vdW-DF gives rhombohedral La3InCu4O8 in R-3m, no. 166 a conduction-band effective mass of 0.52 m_0.

r²SCAN gives monoclinic NaInSTe in Cc, no. 9 a conduction-band effective mass of 0.26 m_0.

PBEsol gives trigonal BaMgBiH in P3m1, no. 156 a conduction-band effective mass of 0.26 m_0.

optB88-vdW predicts that monoclinic Ca2P2O7 (calcium pyrophosphate) in C2/m, no. 12 has a conduction-band effective mass of 0.50 m_0.

PBEsol predicts that hexagonal CsCdP in P6_3/mmc, no. 194 has a conduction-band effective mass of 0.05 m_0.

r²SCAN gives monoclinic BaNb2O6 (barium metaniobate) in C2/m, no. 12 a conduction-band effective mass of 1.10 m_0.

PBEsol predicts that trigonal BaSr2NiSi2O8 in P-3m1, no. 164 (remark: doubtful) has a conduction-band effective mass of 3.68 m_0.

PBEsol gives CuAu-ordered copper gallium sulfide in P-4m2, no. 115 a conduction-band effective mass of 0.12 m_0. As measured, CuGaS2 (I-42d) has an electron mass of 0.13 m_e (phase-shift-difference).

r²SCAN gives tetragonal ordered Ge0.5Si2Sn0.5C2 in I-4, no. 82 a conduction-band effective mass of 0.29 m_0.

r2SCAN+rVV10 predicts that trigonal Hf3S5Te in P31m, no. 157 has a conduction-band effective mass of 0.59 m_0.

HSE06 gives KSrAs in F-43m a conduction-band effective mass of 0.21 m_0.

SG4 predicts that monoclinic ordered Rb0.5Na0.5SbS2 in C2, no. 5 has a conduction-band effective mass of 0.45 m_0.

r²SCAN gives orthorhombic Sr3PbTe4 in Pmmm, no. 47 a conduction-band effective mass of 0.18 m_0.

PBEsol predicts that Ca3MgTe4 in Pm-3m has a conduction-band effective mass of 0.11 m_0.

r²SCAN predicts that tetragonal GaAl4N2P3 in I-4m2, no. 119 (remark: doubtful: the gap is so narrow that the bands may be inverted) has a conduction-band effective mass of 0.15 m_0.

r²SCAN predicts that Sr2TiGeO6 in Fm-3m (remark: doubtful) has a conduction-band effective mass of 1.65 m_0.